DFT results

When the gas-phase insertion reaction of SiHCl with GaF3 giving Ga(SiHClF)F2 is calculated with ωB97M-V//ωB97X-D3(BJ), the heat of reaction ΔH at 298 K is -270.4 kJ/mol, the reaction free energy ΔG at 100 °C and 1 bar is -215.0 kJ/mol, the reaction free energy ΔG at 200 °C and 1 bar is -199.2 kJ/mol, the reaction free energy ΔG at 300 °C and 1 bar is -183.5 kJ/mol and the reaction free energy ΔG at 400 °C and 1 bar is -167.8 kJ/mol.
We ran DD-r2SCAN + one-dimensional multiphonon theory with HSE06 coupling on a H interstitial in C-type O3Sc2 (net spin 1 μB at charge 0 and 0 μB at charge -1) (remark: one charge is never the lowest (negative U); from an extrapolated curve; other routes probably dominate; depends on where the coupling is taken; such values missed their lab check badly, and real capture can be far faster) and found that its direct multiphonon hole capture cross-section at room temperature, charge state -1 is 2.6e-17 cm².
When Rh on Zr's site in monoclinic ZrO2 [P21/c] (charge 0, spin 1/2, about C1 symmetry, nucleus: O with 1 Rh at 2.07 Å and 3 Zr at 2.17 to 2.29 Å, 2.07 Å from the atom with the most spin) is calculated with HSE06 hybrid DFT, the ¹⁷O isotropic hyperfine coupling constant is 0.22 MHz, the ¹⁷O dipolar hyperfine coupling T (A∥ = a_iso + 2T) is -3.05 MHz, the ¹⁷O quadrupole coupling constant is -4.39 MHz, the asymmetry of the EFG tensor is 0.26, the local spin population from Voronoi analysis is 0.011 electrons and the p-orbital spin population in the atom's PAW sphere is 0.006 electrons.
When the etch step (*NH)2(*O)Si(OH) + HCl(g) → (*NH)2SiCl(OH) + *OH (HCl breaking the Si-O back bond) on NH2/OH/NH-terminated a-Si2N2O (1.7, 3.4 and 3.4 groups/nm², respectively) (at the Si that starts bonded to O at 1.62, O at 1.66, N at 1.70 and N at 1.73 Å, whose 1.66 Å bond breaks, 1.18 nm² cell) is calculated with transition-state theory on HSE06-D3(BJ)//r2SCAN+rVV10 (remark: r2SCAN+rVV10 missed its lab check on barriers; a higher saddle may lie on the way; a proton is already shared or passed in the adsorbed state; its edge-sharing tetrahedra may be unusually reactive; one patch of a glass that a learned potential made; one site of one small amorphous model; the saddle covers only a later part of the step; the surface is metastable, as it has a lower form), the log₁₀ of the surface reaction rate constant k (s⁻¹) from the adsorbed state at 25 °C is -18.5, the log₁₀ of the surface reaction rate constant k (s⁻¹) from the adsorbed state at 250 °C is -4.9 and the log₁₀ of the surface reaction rate constant k (s⁻¹) from the adsorbed state at 600 °C is 2.3.
We ran PBE0-D3(BJ) on r2SCAN+rVV10 geometries on the reaction Al-O + H2 → Al-H + H-O of one molecule with one Al-O bond in amorphous Al3O3N (at one 1.78 Å bond picked for a low product, with the attacked Al bonded to 4 O and 1 N, and the leaving O to 3 Al at angles of 131° and 134° to the bond) (remark: not checked against measurements; a learned potential made the glass; the search is unsure in glasses with a metal) and found that its energy of the pre-reaction complex relative to the gas-phase molecule and the bare glass is 0.60 eV.
We ran rev-vdW-DF2 on substitutional Mn at a site 4.4 Å below the Ru(10-11) surface (remark: this method missed its lab check on pure metals) and found that its E_sub (vs. free Mn atom and solid Ru) is -3.88 eV.
When an O atom (bonded to 1 In and 2 Ga at 1.84 to 2.16 Å) in amorphous 1:4:1 indium-gallium-zinc oxide (defect-free, quenched sample 5) is calculated with HSE06 on r2SCAN geometries (remark: such values missed their lab check; a learned potential made the glass), the ¹⁷O QCC (C_Q) is 6.33 MHz.
When a surface O atom (bonded to 2 Al, and to C of the adsorbate; 0.4 Å above the adsorbate-free surface's top heavy atom) beside intact adsorbed dicobalt hexacarbonyl tert-butylacetylene on clean (0001)-oriented α-Al2O3 surface (coverage 0.73 per nm²) is calculated with HSE06 ΔSCF on r2SCAN+rVV10 geometries (remark: its lab check passed, but had no case like this; a bond of the surface opens), the O 1s BE (vs. E_vac of the adsorbate-free surface, one-point calibration to experiment) is 537.88 eV and the binding energy offset of the oxygen 1s photoemission peak from the substrate's own peak is 2.64 eV.
When an O atom (neighbours Zn at 1.92 Å (which has 4 O), In at 2.04 Å (5 O), In at 2.13 Å (6 O); 3.05 Å from the defect) at an O vacancy holding one H (charge -1; as H on metal; the missing O was bonded to 3 In and 1 Zn; nearest metals In at 1.8 Å, In at 2.3 Å, Zn at 2.7 Å, In at 3.7 Å and In at 3.8 Å) in amorphous indium zinc oxide with an atomic In:Zn ratio of 2:1 is calculated with HSE06 on r2SCAN geometries (remark: such values missed their lab check; a learned potential made the glass; it may ionize in a larger cell; metals trap two of the electrons, and in HSE06 such forms are almost never as stable as charge +1), the ¹⁷O QCC (C_Q) is 3.69 MHz and the asymmetry η_Q of the quadrupole coupling tensor is 0.64.
We ran r2SCAN meta-GGA on a Si-for-Al substitution neighboring a Mg-for-Al substitution in AlN (charge 0, atom: Mg with 4 N at 2.01 to 2.07 Å, part of the defect) and found that its ground-state q_Bader(Mg) is 1.61 e.
When a single Mg atom adsorbed on clean TiN(100) (unreacted with the surface) is calculated with r2SCAN+rVV10 (remark: this method missed its lab check), the adatom adsorption energy vs. free atom, sign chosen so that positive means bound is 0.83 eV.
We ran LC-ωPBE-D3(BJ)/SMD//B3LYP-D4 on Si–C scission (cluster: Si(OH)3-CH3, model for: low-k OSG, etchant: aq. OH⁻) (no further explicit waters, etchant at 1 mol/L, associative path) (remark: this method missed its lab check; with so few waters the separated reactants lie too high, so the etchant seems too reactive) and found that its G_rel of the reactant complex (RC) at 25 °C, with the infinitely separated reactants set to zero is -40.1 kJ/mol, its Gibbs free energy of the first transition state (Si-O bond formation) relative to the separated reactants at 25 °C is 20.3 kJ/mol, its G(adduct intermediate) − G(separated reactants) at 25 °C is -5.1 kJ/mol, its ΔG‡(TS2) with respect to the separated reactants for Si–C scission with H transfer at 25 °C is 82.9 kJ/mol and its product-complex free energy at 25 °C, referenced to the free reactants is -120.8 kJ/mol.
When an individual Au atom on the (211) surface of Mo is calculated with RPBE (remark: the same calculation in r2SCAN+rVV10 missed its lab check on barriers), the activation energy for adatom hopping along the easiest direction is 0.190 eV.
When a Cu interstitial neighboring a Lu-for-Hf substitution in monoclinic HfO2 (in its lowest form at each charge) is calculated with HSE06 hybrid DFT (remark: the supercell may bias an open shell's anisotropy; not checked against measurements), the (+2/+1) charge transition level above the VBM at -1.5% hydrostatic volume change is 0.856 eV, the (+2/+1) charge transition level above the VBM at +1.5% hydrostatic volume change is 0.882 eV, the Fermi level above E_V at which the stable charge state changes between +2 and +1, with -2% biaxial strain in the (001) plane is 0.879 eV, the Fermi level above E_V at which the stable charge state changes between +2 and +1, with +2% biaxial strain in the (001) plane is 0.913 eV, the CTL (+2/+1) referenced to the valence band edge at -1% strain, uniaxial loading along [100] is 0.863 eV and the CTL (+2/+1) referenced to the valence band edge at +1% strain, uniaxial loading along [100] is 0.862 eV.
When the reaction SiH2Cl2(g) → SiHCl2* + H* (dissociative adsorption) at neighbouring atoms of two dimers in one row (bare Si and bare Si) on adsorbate-free Si(001)-(2×1) (2.36 nm² cell) is calculated with transition-state theory on r2SCAN+rVV10 (remark: this method missed its lab check on barriers; the path was followed in a higher electronic state), the log10 k (s⁻¹) for barrier crossing from the adsorbed state, 400 °C is 9.3 and the log10 k (s⁻¹) for barrier crossing from the adsorbed state, 600 °C is 9.9.
We ran ωB97M-V/SMD//B3LYP-D4 on hydrolytic cleavage of the silicon–germanium bond of the SiGe model compound SiH2(OH)-GeH3 facilitated by aqueous NH3 (3 further explicit waters, etchant at 1 mol/L, associative path) (remark: this method missed its lab check) and found that its ΔE_el(separated reactants → product complex) is -119.2 kJ/mol.
We ran r2SCAN meta-GGA on Mg substituting for Ta in amorphous TaB2 (mean over sites) (remark: not checked against measurements; a learned potential made the glass) and found that its substitutional formation energy referenced to bulk Mg and bulk Ta is 1.29 eV.
We ran r2SCAN ΔSCF on r2SCAN+rVV10 geometries on an I atom (in I2Si; bonded to Si, and to Ge of the surface; one of 2 alike) of reacted SiI4 (split into I2Si (on Ge) and 2 × I (on Ge)) on clean Ge(100)-p(2×2) with buckled dimers (coverage 0.78 per nm²) (remark: not checked against measurements; other products may be lower) and found that its I 3d5/2 BE shift (reference: I attached to Si in SiI4 vapor) is -1.92 eV, its ΔBE_initial(I 3d5/2) vs. I bonded to Si in SiI4(g) is 0.24 eV and its final-state term of ΔBE(I 3d5/2) vs. gas-phase SiI4 (reference I bonded to Si) is -2.16 eV.
When gaseous In(C7H14NOS)3 (C7H14NOS has SMILES CC(C)N(C(=O)[S-])C(C)C) (from the crystal with space group P-1, 2 formula units per primitive cell) is calculated with rev-vdW-DF2, the lowest harmonic frequency ω_min is 10 cm⁻¹.
When the reaction Zr(MeCp)2* → Zr(MeCp)* + (MeCp)* on Al-terminated D023-ZrAl3(110) is calculated with harmonic transition-state theory on optB88-vdW//rev-vdW-DF2 (remark: the same calculation in rev-vdW-DF2 missed its lab check on barriers), the decadic logarithm of the forward rate coefficient in s⁻¹ at 200 °C is 5.2, the decadic logarithm of the forward rate coefficient in s⁻¹ at 300 °C is 6.5, the decadic logarithm of the forward rate coefficient in s⁻¹ at 400 °C is 7.5 and the log10 of the reverse rate coefficient in s⁻¹ per surface site at 300 °C, for unit coverages of the reacting species is 1.8.
We ran r2SCAN meta-GGA on a Ga atom (bonded to 5 O; 3.78 Å from the defect) at an O vacancy (charge 0; the missing O was bonded to 3 Ga; nearest metals Ga at 1.5 Å, Ga at 1.6 Å, Ga at 2.1 Å, Ga at 3.2 Å and Ga at 3.4 Å) in amorphous Ga2O3 (a-Ga2O3) (remark: such values missed their lab check; a learned potential made the glass; the sign means little, as η is near 1) and found that its nuclear quadrupole coupling constant C_Q of ⁷¹Ga is -9.7 MHz and its asymmetry η_Q of the quadrupole coupling tensor is 0.91.
When the post-reaction complex of the ligand exchange WOF4 + TiCl4 → WOClF3 + TiCl3F in the gas phase (singlet) is calculated with PBE0-D3(BJ)//ωB97X-D3(BJ) (remark: not checked against measurements), the relative enthalpy ΔH at 298 K (isolated reactants taken as zero) is -29.6 kJ/mol.
We ran r2SCAN on HSE06 geometries on a Si-for-Ge substitution neighboring an As-for-Ge substitution in rutile GeO2 (charge 0, spin 1/2, about C2v symmetry, nucleus: O with 2 Ge at 1.86 to 1.88 Å and 1 As at 1.95 Å, 1.95 Å from the atom with the most spin, mean of 2 alike) (remark: this charge is never the stable one; in a test radical the isotropic part was over 25% off the all-electron value) and found that its ¹⁷O isotropic hyperfine coupling constant is -114 MHz and its ¹⁷O dipolar hyperfine coupling T (A∥ = a_iso + 2T) is -10.3 MHz.
When an O atom (bonded to 4 Zn; 3.19 Å from the defect) at an O vacancy (charge +2; the missing O was bonded to 4 Zn; nearest metals Zn at 1.9 Å, Zn at 2.2 Å, Zn at 2.5 Å, Zn at 2.5 Å and Zn at 3.3 Å) in amorphous indium zinc oxide with an atomic In:Zn ratio of 1:5 is calculated with r2SCAN meta-GGA (remark: not checked against measurements; a learned potential made the glass; without the cell's charged background, about 0.2 eV higher per unit of positive charge; with the core hole its sign may differ), the O 1s XPS binding energy shift (initial-state approximation) referenced to the mean of all O sites in the defect-free film is 0.33 eV and the defect-induced initial-state shift in the O 1s binding energy of the same atom is -0.02 eV.